Computed values

With r²SCAN+rVV10, we obtain for monoclinic Ca3Pa2PuAs6 in C2/m a volume of 26 Å³/atom.